{"formula": "gallium nitride (GaN)", "case": "substitutional zirconium impurity at the gallium site, 1 in 18", "xc": "HSE06 hybrid DFT", "remark": "doubtful: it includes the strain energy of another functional's geometry", "energy of substitution [eV]": 0.46}